| Compound | System | Functional | Remark | Result |
|---|---|---|---|---|
| adsorbate-free W(110) | Hf atom (in Cl3Hf; bonded to 3 Cl, and to 4 W of the surface) of the adsorbed product of the step HfCl4 → HfCl3* + Cl*, coverage 0.88 per nm² | r2SCAN+rVV10 | the product may have lower forms | minimum Hf–Cl bond length 2.34 Å; longest Hf–Cl bond 2.43 Å; distance from Hf to the nearest surface W atom 2.76 Å; Hf-W bond length to surface (max) 3.32 Å; Δz above the uppermost heavy atom of the adsorbate-free surface 2.4 Å |
| Ru(0001) with a quarter monolayer of atomic oxygen adsorbed at hcp hollows in a (2×2) arrangement | Hf atom (bonded to 4 Cl, and to O of the surface) of intact adsorbed HfCl4, coverage 0.99 per nm² | r2SCAN+rVV10 | - | minimum Hf–Cl bond length 2.33 Å; longest Hf–Cl bond 2.52 Å; length of the Hf-O bond to the substrate 2.01 Å; Δz above the uppermost heavy atom of the adsorbate-free surface 1.5 Å |
| AlN(0001) with 0.75 F per top-layer Al atom | Hf atom (bonded to 4 Cl, and to 2 F of the surface) of intact adsorbed HfCl4, coverage 1.00 per nm² | r2SCAN+rVV10 | the slab has an unscreened polarization field; a bond of the surface opens | minimum Hf–Cl bond length 2.29 Å; longest Hf–Cl bond 2.63 Å; length of the Hf-F bond to the substrate 2.12 Å; Δz above the uppermost heavy atom of the adsorbate-free surface 1.4 Å |
| bare (110) face of GaAs | Hf atom (bonded to 4 Cl, and to 2 As and Ga of the surface) of intact adsorbed HfCl4, coverage 0.74 per nm² | r2SCAN+rVV10 | - | minimum Hf–Cl bond length 2.31 Å; longest Hf–Cl bond 2.52 Å; length of the Hf-As bond to the substrate 2.96 Å; length of the Hf-Ga bond to the substrate 3.21 Å; Δz above the uppermost heavy atom of the adsorbate-free surface 2.1 Å |
| adsorbate-free Rh(111) | Hf atom (bonded to 4 Cl, and to 3 Rh of the surface) of intact adsorbed HfCl4, coverage 1.01 per nm² | r2SCAN+rVV10 | - | minimum Hf–Cl bond length 2.34 Å; longest Hf–Cl bond 2.51 Å; distance from Hf to the nearest surface Rh atom 2.47 Å; Hf-Rh bond length to surface (max) 3.21 Å; Δz above the uppermost heavy atom of the adsorbate-free surface 2.3 Å |
| bare (110) face of InP | Hf atom (in Cl3Hf; bonded to 3 Cl, and to P of the surface) of the adsorbed product of the step HfCl4 → HfCl3* + Cl*, coverage 0.68 per nm² | r2SCAN+rVV10 | the product may have lower forms | minimum Hf–Cl bond length 2.28 Å; longest Hf–Cl bond 2.34 Å; length of the Hf-P bond to the substrate 2.48 Å; Δz above the uppermost heavy atom of the adsorbate-free surface 1.7 Å |
| bare monoclinic HfO2(-111) | Hf atom (bonded to 4 Cl, and to 2 O of the surface) of intact adsorbed HfCl4, coverage 0.76 per nm² | r2SCAN+rVV10 | partly dissociated, with a bond stretched by over 18% | minimum Hf–Cl bond length 2.33 Å; longest Hf–Cl bond 2.75 Å; distance from Hf to the nearest surface O atom 1.99 Å; Hf-O bond length to surface (max) 2.10 Å; Δz above the uppermost heavy atom of the adsorbate-free surface 1.3 Å |
| α-cristobalite SiO2(101) with 2.4 OSiMe3 and 2.4 OH per nm² | Hf atom (bonded to 4 Cl, and to O of the surface) of intact adsorbed HfCl4, coverage 0.61 per nm² | r2SCAN+rVV10 | one of several forms of this termination | minimum Hf–Cl bond length 2.30 Å; longest Hf–Cl bond 2.40 Å; length of the Hf-O bond to the substrate 2.27 Å; Δz above the uppermost heavy atom of the adsorbate-free surface -1.3 Å |
| hydroxylated monoclinic ZrO2(-111) surface (4.5 bridging OH/nm²) | Hf atom (in Cl3Hf; bonded to 3 Cl, and to 3 O of the surface) of the adsorbed product of the step O-H* + HfCl4 → O-HfCl3* + HCl, coverage 0.75 per nm² | r2SCAN+rVV10 | the product may have lower forms | minimum Hf–Cl bond length 2.38 Å; longest Hf–Cl bond 2.63 Å; distance from Hf to the nearest surface O atom 2.00 Å; Hf-O bond length to surface (max) 2.13 Å; Δz above the uppermost heavy atom of the adsorbate-free surface 0.8 Å |
| hydroxylated α-Al2O3(0001) surface with 15.3 bridging OH groups per nm² | Hf atom (in Cl3Hf; bonded to 3 Cl, and to 3 O of the surface) of the adsorbed product of the step O-H* + HfCl4 → O-HfCl3* + HCl, coverage 0.73 per nm² | r2SCAN+rVV10 | the product may have lower forms | minimum Hf–Cl bond length 2.40 Å; longest Hf–Cl bond 2.44 Å; distance from Hf to the nearest surface O atom 1.98 Å; Hf-O bond length to surface (max) 2.25 Å; Δz above the uppermost heavy atom of the adsorbate-free surface 1.6 Å |
| hydroxylated bixbyite Y2O3(111) surface with 3.1 bridging OH groups per nm² | Hf atom (in Cl3Hf; bonded to 3 Cl, and to 2 O of the surface) of the adsorbed product of the step O-H* + HfCl4 → O-HfCl3* + HCl, coverage 0.52 per nm² | r2SCAN+rVV10 | the product may have lower forms | minimum Hf–Cl bond length 2.41 Å; longest Hf–Cl bond 2.59 Å; distance from Hf to the nearest surface O atom 1.91 Å; Hf-O bond length to surface (max) 1.94 Å; Δz above the uppermost heavy atom of the adsorbate-free surface 1.2 Å |
| clean (110) face of TiO2 in the rutile structure | Hf atom (in Cl3Hf; bonded to 3 Cl, and to 3 O of the surface) of the adsorbed product of the step HfCl4 → HfCl3* + Cl*, coverage 0.87 per nm² | r2SCAN+rVV10 | the product may have lower forms | minimum Hf–Cl bond length 2.32 Å; longest Hf–Cl bond 2.50 Å; distance from Hf to the nearest surface O atom 2.03 Å; Hf-O bond length to surface (max) 2.32 Å; Δz above the uppermost heavy atom of the adsorbate-free surface 1.0 Å |
| bare Si(111), with adatoms and rest atoms (2×2) | Hf atom (in Cl3Hf; bonded to 3 Cl, and to 2 Si of the surface) of reacted HfCl4 (split into Cl3Hf (on Si) and Cl (on Si)), coverage 0.65 per nm² | r2SCAN+rVV10 | the real surface's full reconstruction is left out; other products may be lower | minimum Hf–Cl bond length 2.30 Å; longest Hf–Cl bond 2.37 Å; distance from Hf to the nearest surface Si atom 2.72 Å; Hf-Si bond length to surface (max) 2.83 Å; Δz above the uppermost heavy atom of the adsorbate-free surface 1.7 Å |
| bare Cu(111) | Hf atom (bonded to 2 Cl and 10 C) of intact adsorbed HfCp2Cl2, coverage 1.14 per nm² | r2SCAN+rVV10 | - | minimum Hf–Cl bond length 2.40 Å; longest Hf–Cl bond 2.47 Å; minimum Hf–C bond length 2.47 Å; longest Hf–C bond 2.52 Å; Δz above the uppermost heavy atom of the adsorbate-free surface 4.4 Å |
| β-Si3N4(10-10) termination carrying 4.5 NH2 + 4.5 NH per nm² | Hf atom (in Cl3Hf; bonded to 3 Cl, and to 2 N of the surface) of the adsorbed product of the step N-H* + HfCl4 → N-HfCl3* + HCl, coverage 0.76 per nm² | r2SCAN+rVV10 | the product may have lower forms | minimum Hf–Cl bond length 2.32 Å; longest Hf–Cl bond 2.46 Å; distance from Hf to the nearest surface N atom 2.01 Å; Hf-N bond length to surface (max) 2.25 Å; Δz above the uppermost heavy atom of the adsorbate-free surface 1.0 Å |